According to PBEsol, Pb6STe5 [C2/m] has a ΔEf of -0.4 eV/atom.
At the r2SCAN level, tungsten diboride (WB2) [R-3m, No. 166] shows a ΔEf of -0.3 eV/atom.
According to SevenNet-0 (machine-learned potential), YKRb2F6 [Fm-3m, No. 225] has a ΔEf of -3.3 eV/atom.
At the r2SCAN+SOC level, Cd3Al3Rh4Ir2 [Pmmm, No. 47] (remark: doubtful: it includes the strain energy of another functional's geometry) shows a ΔEf of -0.6 eV/atom.
According to r2SCAN, Nb4TiC4 [I4/m, No. 87] has a ΔEf of -0.8 eV/atom.
At the optPBE-vdW level, RhCaH6 [R-3m, No. 166] (remark: doubtful: it includes the strain energy of another functional's geometry) shows a ΔEf of -0.1 eV/atom.
At the r2SCAN level, PdFe15 [Pm-3m] shows a ΔEf of 0.0 eV/atom.
At the PBEsol level, AgCoRuV [Pmmm, No. 47] (remark: doubtful) shows a ΔEf of 0.2 eV/atom.
At the vdW-DF2 level, La4AsSe2S [Fmmm, No. 69] (remark: doubtful: it includes the strain energy of another functional's geometry) shows a ΔEf of -2.0 eV/atom.
At the r2SCAN level, RhTiCoSe4 [Cm, No. 8] shows a ΔEf of -0.8 eV/atom.
According to SevenNet-l3i5 (machine-learned potential), Ga3Cu2Mg2 [C2/m, No. 12] has a ΔEf of -0.2 eV/atom.
At the SevenNet-0 (machine-learned potential) level, Ag3SO3F3 [R3] shows a ΔEf of -0.9 eV/atom.